compound	symmetry	theory	permittivity at 633 nm (ε1)	permittivity at 633 nm (ε2)
Mn2TeSe2	Immm	DFT (r2SCAN)	2.6	12
Au3NiY2	Pmm2	DFT (r2SCAN)	-6.0	15
low-temperature phase BiMn	-	DFT (r2SCAN)	-0.09	14
Ni2ErP2	I4/mmm	DFT (r2SCAN)	1.5	13
HfZn8	I4/mmm	DFT (r2SCAN)	-6.8	32
Al7In6	R-3m	DFT (r2SCAN)	-52	14
BaNdMn2O6	P4/mmm	r2SCAN+U	1.2	3.6
ZrCu4Zn5	P4/mmm	DFT (r2SCAN)	-11	6.5